[HISS] monoclinic HfO2 (P21/c), interstitial Co, net spin 2 μB at charge +3 and 1 μB at charge +2 (remark: such values missed their lab check): ΔE_rel at q = +3, initial geometry q = +2 = 0.94 eV, Huang–Rhys factor in charge state +3, starting from the geometry of charge state +2 = 20, ħω_eff, charge state q = +3, along the +3/+2 configuration coordinate = 40 meV, ΔE_rel at q = +2, initial geometry q = +3 = 0.96 eV, Huang–Rhys factor in charge state +2, starting from the geometry of charge state +3 = 20, ħω_eff, charge state q = +2, along the +3/+2 configuration coordinate = 40 meV
[HISS] beta-Si3N4 (P63/m), Re on Si's site, net spin 2 μB at charge +1 and 1 μB at charge 0 (remark: such values missed their lab check): ΔE_rel at q = +1, initial geometry q = 0 = 0.67 eV, Huang–Rhys factor in charge state +1, starting from the geometry of charge state 0 = 14, ħω_eff, charge state q = +1, along the +1/0 configuration coordinate = 38 meV, ΔE_rel at q = 0, initial geometry q = +1 = 0.66 eV, Huang–Rhys factor in charge state 0, starting from the geometry of charge state +1 = 14, ħω_eff, charge state q = 0, along the +1/0 configuration coordinate = 38 meV